DFT results

[LAK on r2SCAN geometries] amorphous mixed oxide of indium, gallium and zinc in the atomic proportions 2:3:1, Ga atom (bonded to 5 O; 2.37 Å from the defect) at interstitial H (charge +1; as a hydroxyl; nearest metals Ga at 2.4 Å, Ga at 2.7 Å, In at 2.7 Å, Zn at 2.8 Å and Ga at 2.9 Å) (remark: such values missed their lab check; a learned potential made the glass): nuclear quadrupole coupling constant C_Q of ⁷¹Ga = 14.8 MHz
[r2SCAN+rVV10 on rescaled r2SCAN geometries] orthorhombic TiSi (#62), bound B–vacancy pair, with the vacancy on the Si site,, B with 2 Si and 7 Ti neighbors (remark: not checked against measurements): Eb of interstitial B to the vacancy (no ZPE, Eb > 0 for attraction) = 3.82 eV, vacancy trap binding energy for the boron interstitial (attraction positive, r2SCAN ZPVE included) = 3.86 eV
[optB88-vdW//rev-vdW-DF2] RuOF2(ads) → RuF2(ads) + O(ads) on the Ru(0001) surface (remark: this method puts whole depositions too far uphill): reaction energy E_rxn, non-interacting separate adsorbates = -0.56 eV
[HSE06 on r2SCAN geometries] amorphous mixed oxide of indium, gallium and zinc in the atomic proportions 1:4:1, Zn atom (neighbours O at 1.86, 1.93 and 2.20 Å; nearest metal Ga at 2.62 Å; 1.65 Å from the defect) with the most spin in its sphere at an O vacancy (charge +1; the missing O was bonded to 1 Ga and 2 Zn; nearest metals Zn at 1.6 Å, Ga at 2.0 Å, Zn at 2.2 Å, Ga at 3.2 Å and In at 3.6 Å) (remark: not checked against measurements; a learned potential made the glass; the isotropic part lacks core polarization; this form is never the stable one in HSE06): isotropic value of the ⁶⁷Zn hyperfine A tensor = 345 MHz, smallest-magnitude principal value of the ⁶⁷Zn hyperfine tensor = 331 MHz, intermediate-magnitude ⁶⁷Zn A-tensor principal component = 335 MHz, ⁶⁷Zn HFC tensor principal value of greatest magnitude = 370 MHz
[TASK on r2SCAN+rVV10 geometries] a shorted capacitor of polar (Pca21) Hf0.5Zr0.5O2 (001) between Mo(110) electrodes, 8 cation planes thick, ordered alloy, bcc Mo strained to fit the film, abrupt single-domain model, polarization counted from cubic fluorite, with 1/2 N added for each outermost cation at its top interface, polarized toward the top interface (remark: not checked against measurements): internal electric field along the film normal (positive along the polarization) = -0.3 MV/cm
[ωB97M-V/C-PCM//B3LYP-D4] Si(OH)3-NHSiH3 + H2O reaction in aqueous solution (Si–N cleavage, silicon nitride cluster model), pure water, 3 explicit water molecules added, via the associative pathway (remark: this method missed its lab check; in ωB97M-V/SMD it lies below a neighboring minimum, so is no barrier from that side): Gibbs energy at 25 °C of the second transition state, where the silicon–nitrogen bond breaks, referenced to infinitely separated reactants = 24.7 kJ mol⁻¹
[r2SCAN+rVV10] monoclinic ZrO2, space group P21/c, with Ce substituted on 12.5% of the cation sublattice, on a (001) polar-phase template at 0% epitaxial strain, in its own energetically favored orientation, one Zr28Ce4O64 quasirandom configuration (remark: not checked against measurements): mean strain-clamped static permittivity, electronic plus ionic = 21.5, strain-clamped static relative permittivity normal to the film, longest cell axis out of plane and unique twofold axis in plane = 18.4, ε∞ (mean) = 5.14, minimum principal static dielectric constant (clamped, constant strain) = 18.1, middle principal static relative permittivity at fixed strain = 22.7, maximum principal static dielectric constant, strain-clamped = 23.7
[rev-vdW-DF2] acetylacetonate (acac) adlayer on Rh(111), 1.57 nm² cell, acac: acetylacetonate: work function Φ at 0.6 nm⁻² = 4.95 eV, mean Bader charge per adsorbate at 0.6 per nm² = -0.71 e, work function Φ at 1.3 nm⁻² = 4.63 eV, mean Bader charge per adsorbate at 1.3 per nm² = -0.74 e, work function Φ at 1.9 nm⁻² = 4.37 eV, mean Bader charge per adsorbate at 1.9 per nm² = -0.76 e
[PBEsol + defect scattering theory] orthorhombic Rh2Si (#62), N_{i} center (remark: not checked against measurements): isotropic average of the dilute-limit defect resistivity per at.% = 40.1 μΩ cm per at.%
[RPBE ΔSCF on r2SCAN+rVV10 geometries] Mo(110) with one threefold-site O atom per two top-layer Mo atoms (2×1 periodicity), Ru atom (bonded to 6 C, and to 2 O and Mo of the surface) of intact adsorbed (benzene)(1,3-cyclohexadiene)ruthenium, coverage 0.89 × 10¹⁴ cm⁻² (remark: not checked against measurements; partly dissociated, with a bond stretched by over 18%; at best metastable, as a reacted form is lower; less sure for a transition metal in a compound): core-level Ru 3d5/2 binding-energy shift (relative to Ru bonded to 10 C in gaseous Ru(C6H6)(chd), after adding the adsorbate-free surface's work function) = -0.55 eV
[optB88-vdW//r2SCAN+rVV10] bare TiN(100), trimethylamine adsorbed, 1.16 nm² cell (remark: not checked against measurements): energy change on adsorption of the intact molecule (negative if bound) = -1.09 eV
[HISS] O vacancy in the vicinity of the a-In3GaZn2O8/a-HfO2 interface, 6.3 Å into the amorphous In3GaZn2O8 from interface 2, total charge +2, reaction: H in the O vacancy + H on a nearby anion → the vacancy + H2 (remark: one path at one site in one model; an end point may not be fully relaxed; not checked against measurements): ETS − EIS = 1.47 eV
[r2SCAN+rVV10//rev-vdW-DF2] the reaction CH3N(CH)CH2* → CH3NCH* + CH2* on Al/Ir-terminated IrAl(110) (remark: the same calculation in rev-vdW-DF2 missed its lab check): transition-state energy relative to the adsorbed reactant = 1.15 eV
[RPBE//rev-vdW-DF2] reaction Co(acac)* → Co* + acac* on Co/Si-terminated CoSi(100), acac: acetylacetonate (remark: the saddle has no imaginary mode on a rigid slab; the barrier may be too low, as DFT didn't follow the whole path; a much lower path may exist): transition-state energy relative to the adsorbed reactant = 0.98 eV
[transition-state theory on r2SCAN+rVV10] Cu self-adatom on Cu(100) in the presence of 0.25 ML N (remark: not checked against measurements; the added element's arrangement is assumed): single-path hopping rate in the most favourable direction at 25 °C = 0.31 s⁻¹, single-path hopping rate in the most favourable direction at 100 °C = 140 s⁻¹, single-path hopping rate in the most favourable direction at 250 °C = 140000 s⁻¹, single-path hopping rate in the most favourable direction at 400 °C = 6.5e+06 s⁻¹
[DFT (r2SCAN)] Ti adsorbed on the Al-terminated (110) surface of θ-CuAl2 (one atom per cell), cut with its top layer 1.35 Å above the next (Al) layer, termination variant 1, 163 Å² surface cell (remark: not checked against measurements): share of surface-reflected electrons that conserve k∥ = 0.69, interband reflection probability of electrons = 0.29
[r2SCAN on HSE06 geometries] InGaZnO4 (P2/m), Li on Zn's site next to interstitial H, Ga and Zn ordered in rows, charge +1, spin 1/2, about C1 symmetry, nucleus: O with 2 Ga at 1.97 to 1.98 Å and 1 Li at 2.01 Å, with the most spin (remark: in a test radical the isotropic part was over 25% off the all-electron value): ¹⁷O hyperfine coupling (Axx + Ayy + Azz)/3 = -72.2 MHz, A_dip(¹⁷O) (A∥ = A_iso + 2A_dip) = -89.2 MHz
[r2SCAN + transition-state theory with a kT/h prefactor] Si4O5N2 on (001) silicon, Si dangling bond (backed by three Si, a model of the Pb1 centre) near the interface, 1.0 Å into the Si from interface 2, total charge -1, reaction: Si-H → bare Si + H in a nearby bond (remark: one path at one site in one model; a carrier stays in the bands, so the reacting atoms have another charge; the same calculation in HSE06 missed its lab check): log10 of the ZPE-corrected forward rate constant in s⁻¹ at 125 °C = -16.8, log10 of the ZPE-corrected forward rate constant in s⁻¹ at 400 °C = -4.4
[r2SCAN+rVV10] a free-standing (112) film of 8 cation layers cut from tetragonal (P42/nmc) ZrO2, indexed on a 3.6 × 3.6 × 5.2 Å cell, 1×2 cell, bare (remark: not checked against measurements; it may have no barrier to the lower form; only metastable): mean QTAIM charge of the cations in cation plane 7 from the surface with the higher vacuum level = 2.66 e, mean QTAIM charge of the cations in cation plane 8 from the surface with the higher vacuum level = 2.60 e
[DFT (r2SCAN)] polar orthorhombic (Pca21) ZrO2 with Al on 6.25% of the cation sites and compensating vacancies on 1.56% of the O sites, one Zr30Al2O63 quasi-random supercell as a single-domain (001) film, equibiaxial strain of 0%, Voigt axes set with 1 on the long axis and 3 on the polarization vector counted from the fluorite structure (remark: not checked against measurements): elastic stiffness C11 = 298 GPa, elastic stiffness C22 = 378 GPa, elastic stiffness C33 = 391 GPa, elastic stiffness C23 = 132 GPa, elastic stiffness C13 = 93 GPa, elastic stiffness C12 = 119 GPa
[r2SCAN+rVV10] wurtzite-type GaN with gadolinium substituted on 8.33% of the cation sites, (0001) film, 0% epitaxial strain, one Ga44Gd4N48 SQS supercell (remark: not checked against measurements): longitudinal sound velocity v33^D = 7.36 km/s
[r2SCAN+rVV10] clean Si(001)-2×1 with rebonded SB steps, reaction GeH4(g) → GeH3* + H* (dissociative adsorption) at two neighbouring rebonded atoms at a step's foot (bare Si and bare Si), 4.73 nm² cell (remark: this method missed its lab check on barriers; the steps were kept buckled, though a level form with spins is lower in some methods): ΔETS with reactants at infinite separation as reference = -0.32 eV
[DFT (r2SCAN)] SrAuCd (Pnma), r2SCAN structure, axes b < a < c: ballistic conductance per unit area across the (111) plane = 0.439 ×10¹⁵ S/m²
[r2SCAN+rVV10] t-HfO2:La (P42/nmc) with 6.25% La on the cation sublattice and 1.56% charge-compensating V_O on the O sublattice, on a (001) polar-phase template at -3% epitaxial strain, in its own energetically favored orientation, one Hf30La2O63 quasirandom configuration (remark: the tetragonal cell is distorted, and is tetragonal only on average): mean net Bader charge of La = 2.14 e, mean net Bader charge of Hf = 2.72 e, mean net Bader charge of O = -1.36 e